Compound; Symmetry; Case; Theory; Remark; Enthalpy of formation [eV/atom]
Cs₂CaSe₂; Ibam; -; DFT-LDA; doubtful: it includes the strain energy of another functional's geometry; -1.6
Cr2B; I4/mcm; -; GGA-PBEsol; -; -0.4
Sb₂SeTe₂; C2/m; isolated sheet, 1 monolayer; rev-vdW-DF2; -; -0.1
Sc₂RuGeSi; C2/m; -; GGA-PBEsol; -; -0.9
YMn₃Ga₄O₁₂; Im3̄; -; r2SCAN+rVV10; not the ground state; -2.4
Ni9Ga3B2C; P-3m1; -; r2SCAN meta-GGA; -; -0.1
Ta₄Nb₃; P6/mmm; -; PET-MAD-S 1.6 (machine-learned potential); -; 0.1
ordered YOBr₀.₅I₀.₅; P4mm; isolated sheet, 1 monolayer; MS0; doubtful: it includes the strain energy of another functional's geometry; -3.1
NbNiPt; Pmmn; -; GGA-PBEsol; -; -0.5
Cu₄NiAgAl₆; I4/mmm; -; PET-OMat-S (machine-learned potential); -; -0.2
AgAuSn; F4̄3m; -; rVV10; doubtful: it includes the strain energy of another functional's geometry; 0.0
Ni₂CuTe₄S₂; Cm; -; HSE06+D3(BJ); -; -0.2
NaLiZnO₂; C2/m; -; DFT-LDA; doubtful: it includes the strain energy of another functional's geometry; -1.8
ZrS; P4/nmm; -; PET-OMAD-S (machine-learned potential); -; -1.6
PdCrO₄; I4₁md; -; r2SCAN+rVV10; doubtful: it includes the strain energy of another functional's geometry; -1.4
CsLaTe₂; P6₃/mmc; -; r2SCAN meta-GGA; -; -1.8
Ca₂Zn₃Ge; Pmc2₁; -; DFT-LDA; doubtful: it includes the strain energy of another functional's geometry; -0.4
Ti₅Co₄Cu; P4/mmm; -; PET-OMat-S (machine-learned potential); -; -0.3
Rh₂Pd₃; R3̄m; -; HSE06 hybrid DFT; doubtful: it includes the strain energy of another functional's geometry; 0.0
Sn₇Si₅; Cm; -; PET-OMat-S (machine-learned potential); -; 0.2
Cs4BeP2; R-3m; -; PBEsol+D3(BJ); doubtful: it includes the strain energy of another functional's geometry; -0.4
Y₄RuNi₃; P4/mmm; -; HSE06 hybrid DFT; doubtful: it includes the strain energy of another functional's geometry; -0.4
Sn3GeP4; C2/m; -; PET-OMat-S (machine-learned potential); doubtful: it includes the strain energy of another functional's geometry; 0.0
TaPt₂; Pnma; -; r2SCAN meta-GGA; -; -0.8
ZrV₅Ir₂; P4̄m2; -; AM05; doubtful: it includes the strain energy of another functional's geometry; -0.4
La₃InSn₃; C2/m; -; GGA-PBEsol; -; -0.7
NbMoCr₂C₂; P4mm; -; GGA-PBEsol; -; -0.2
Ta3Nb2N5; P-6m2; -; r2SCAN+rVV10; -; -1.4
HfNb2CN2; I4mm; -; PET-OMat-S (machine-learned potential); -; -1.1
Y4HfC5; I4/m; -; r2SCAN meta-GGA; -; -0.4
Ga₃SiCP₂N; Pm; -; MS-B86bl; -; -0.1
Heusler TiPd2Sn; Fm-3m; -; TM; doubtful: it includes the strain energy of another functional's geometry; -0.7